DFT results

compound  symmetry  system  method  result
monoclinic Ni3SbI3  No. 6  in the Zn3SbI3 lattice  r2SCAN  average nearest-neighbor distance 2.599 Å; ⟨dNN⟩ (Ni site, 4-fold coordination) 2.635 Å
tetragonal calcium titanate perovskite  -  (001)-plane biaxial strain: -4.5%, cell clamped out of plane  r2SCAN  average nearest-neighbor distance 1.989 Å; minimum first-shell distance around Ti 1.882 Å; distance from titanium to the furthest atom in its first coordination sphere 1.949 Å
tetragonal Li10SiP2Se12  No. 105  +1% [100] uniaxial strain, lateral dimensions fixed  HSE06  average nearest-neighbor distance 2.354 Å; minimum first-shell distance around P 2.191 Å; distance from phosphorus to the furthest atom in its first coordination sphere 2.218 Å
orthorhombic intermetallic Sr4PdAu3  No. 25  +1.5% [001] uniaxial strain, lateral dimensions fixed  r2SCAN  average nearest-neighbor distance 3.083 Å; minimum first-shell distance around Au 2.882 Å; distance from gold to the furthest atom in its first coordination sphere 3.404 Å
rhombohedral intermetallic FeCo2Ni2  No. 160  (0001)-plane biaxial strain: +1.5%, cell clamped out of plane  PBEsol  average nearest-neighbor distance 2.473 Å; minimum first-shell distance around Fe 2.487 Å; distance from iron to the furthest atom in its first coordination sphere 2.514 Å
rhombohedral Ga4Al3SbAs6  No. 160  +1.5% [11-20]/[0001] shear strain  HSE06  average nearest-neighbor distance 2.469 Å; minimum first-shell distance around As 2.454 Å; distance from arsenic to the furthest atom in its first coordination sphere 2.485 Å
LaAuZn  Pnma  on the lattice of CaAuZn  r2SCAN  average nearest-neighbor distance 2.778 Å; ⟨dNN⟩ (La site, 16-fold coordination) 3.352 Å
trigonal strontium nickel oxide SrNi2O6  No. 162  in the SrPt2O6 lattice  r2SCAN  average nearest-neighbor distance 1.991 Å; ⟨dNN⟩ (Ni site, 6-fold coordination) 1.912 Å
monoclinic Mo2Pt2Se5Te3  No. 6  in the Hf2Pt2Se5Te3 lattice  rev-vdW-DF2  average nearest-neighbor distance 2.591 Å; ⟨dNN⟩ (Mo site, 8-fold coordination) 2.774 Å
V3In  P4/mmm  on the lattice of Nb3In  r2SCAN  average nearest-neighbor distance 2.692 Å; mean distance between the V site and its first-shell neighbors 2.925 Å
InAlAs2  P3m1  on the lattice of InAlP2  PBEsol  average nearest-neighbor distance 2.432 Å; ⟨dNN⟩ (As site, 4-fold coordination) 2.459 Å
monoclinic MnSbS2Br  No. 12  (001)-plane biaxial strain: -3%, cell clamped out of plane  r2SCAN  average nearest-neighbor distance 2.541 Å; minimum first-shell distance around Sb 2.501 Å; distance from antimony to the furthest atom in its first coordination sphere 2.947 Å